crystal & symmetry & system & functional & remark & surface energy γ [J/m²] \\
\hline
Ca3Au2Bi2 & Cmmm & (151) surface & r²SCAN & - & 0.62 \\
(11$\bar{2}$2)-oriented 10H-zinc sulphide surface & - & - & r²SCAN & - & 0.70 \\
(0 0 1)-oriented Sc$_3$Mn$_4$Ge$_4$ surface & Immm & - & r²SCAN & - & 1.65 \\
(10$\bar{1}$2)-oriented Zr$_5$NiSn$_3$ surface & P6$_3$/mcm & ISPIN = 1 & r²SCAN & - & 1.56 \\
Pt4Cu3Al & I4/mmm & (001) surface & r²SCAN & - & 1.90 \\
PbS (lead(II) sulfide) & Pnma & (1 1 1) facet & r²SCAN+rVV10 & perhaps lowered by a distortion & 0.35 \\
(3 1 0)-oriented Zr$_3$GaC$_4$ surface & Pm$\bar{3}$m & - & r²SCAN & - & 1.44 \\
(10$\bar{1}$1)-oriented Chevrel-phase YMo$_6$Se$_8$ surface & - & - & r²SCAN & - & 0.43 \\
(1 1 0)-oriented Mn$_2$Ni surface & I4/mmm & - & r²SCAN & perhaps lowered by a distortion & 1.64 \\
(1 1 $\bar{2}$)-oriented SiC$_6$As$_2$H$_{18}$Cl$_4$ surface & P2$_1$/c & - & r²SCAN+rVV10 & - & 0.14 \\
(1 1 1)-oriented SrPt$_2$Zn$_4$ surface & P4$_2$/mnm & - & r²SCAN & - & 1.08 \\
KGdMo$_2$O$_8$ (potassium gadolinium molybdate) & Pbcn & (0 2 1) facet & r²SCAN & - & 0.44 \\
(1 0 2)-oriented CdZn$_3$Te$_4$ surface & I$\bar{4}$2m & - & r²SCAN+rVV10 & - & 0.42 \\
(1 0 1)-oriented calcium metagermanate garnet surface & - & - & r²SCAN & may be polar & 1.45 \\
RbInMo6Se6 & P-6 & (11-20) surface & r²SCAN & - & 0.18 \\
(2 2 1)-oriented Y$_3$GaS$_6$ surface & Cmc2$_1$ & - & r²SCAN & - & 0.60 \\